Simulation summary

Task: estimate the DFT (r2SCAN) result for GaAl3P2As2 (Amm2).
Answer: polycrystalline shear wave velocity 3.759 km s⁻¹ and Debye temperature from elastic constants 445.9 K

Q: What does DFT-PBEsol give for W4Mn (I4/m)?
A: The polycrystalline shear wave velocity is 2.659 km s⁻¹ and the Debye temperature from elastic constants is 360.5 K.

Q: What does DFT-PBEsol give for MnFe$_{3}$ (P6$_{3}$/mmc) (remark: doubtful)?
A: The polycrystalline shear wave velocity is 4.484 km s⁻¹ and the Debye temperature from elastic constants is 683.7 K.

Task: estimate the EAM (force field) result for CuPt7Au (Imm2).
Answer: polycrystalline shear wave velocity 1.746 km s⁻¹ and Debye temperature from elastic constants 239.4 K